Calculated properties

NbAu in P4/mmm, +2% biaxial strain in the (001) plane, other dimensions held by optB88-vdW => mean density of states in a window of roughly ±0.2 eV centred on EF 0.882 states/eV per atom, average Fermi velocity 5.080 10⁵ m/s, strain energy 15.05 meV/atom, mean in-plane stress (negative in compression) 6.561 GPa